Calculated properties

formula & symmetry & system & theory & elastic strain energy [meV/atom] & average in-plane stress (tensile positive) [GPa] \\
\hline
orthorhombic Co$_{9}$Cu$_{5}$ & Amm2, orthorhombic & +2.4% biaxial strain in the (001) plane & MEAM (force field) & 8.862 & 5.349 \\